α-cristobalite SiO2(101) with 4.9 single silanols per nm², etch step (*CH2)2(*O)SiF + CH3F(g) → (*CH2)(*O)SiF2 + *CH2(CH3) (CH3F breaking the Si-C back bond; CH2 in place of two of the site's O neighbours), 1.63 nm² cell by transition-state theory on HSE06-D3(BJ)//r2SCAN+rVV10 (remark: r2SCAN+rVV10 missed its lab check on barriers) → lg(r/s⁻¹) per free surface site at 25 °C, starting from the gas at a pressure of 1 Torr -53.6, lg(r/s⁻¹) per free surface site at 250 °C, starting from the gas at a pressure of 1 Torr -29.8, lg(r/s⁻¹) per free surface site at 600 °C, starting from the gas at a pressure of 1 Torr -16.9, log10 of the rate coefficient in s⁻¹ for crossing the activation barrier from the adsorbed state, 25 °C -50.0, log10 of the rate coefficient in s⁻¹ for crossing the activation barrier from the adsorbed state, 250 °C -23.7, log10 of the rate coefficient in s⁻¹ for crossing the activation barrier from the adsorbed state, 600 °C -9.6
Si(111):H with one H per top Si, etch step (*Si)GeBr3 + HF(g) → *SiH + GeBr3F(g) (HF breaking the last Ge-Si back bond), 1.15 nm^2 surface supercell by transition-state theory on HSE06-D3(BJ)//r2SCAN+rVV10 with a ωB97M-V cluster correction (remark: r2SCAN+rVV10 missed its lab check on barriers; a lower path may exist) → lg(r/s⁻¹) per free surface site at 25 °C, starting from the gas at a pressure of 1 Torr -36.9, lg(r/s⁻¹) per free surface site at 250 °C, starting from the gas at a pressure of 1 Torr -19.8, lg(r/s⁻¹) per free surface site at 600 °C, starting from the gas at a pressure of 1 Torr -10.7, log10 of the rate coefficient in s⁻¹ for crossing the activation barrier from the adsorbed state, 25 °C -31.0, log10 of the rate coefficient in s⁻¹ for crossing the activation barrier from the adsorbed state, 250 °C -12.8